## hafnium iron phosphide (Hf4FeP) (#124), point defect As_P, on 1 of 4 sublattice sites
revTPSS results
remark: doubtful: it includes the strain energy of another functional's geometry
energy of substitution: 0.47 eV

## weissbergite (TlSbS2) (P-1), P substituting for S (site 4 of 4), 1 in 16
PBEsol results
energy of substitution: 1.74 eV